DFT results

1. Sr3Al3NbSi2O14 (P321), (20-21) surface: r2SCAN E_surf 1.29 J/m2
2. (101)-oriented Fe3Rh surface (P4/mmm, no. 123): r2SCAN E_surf 2.54 J/m2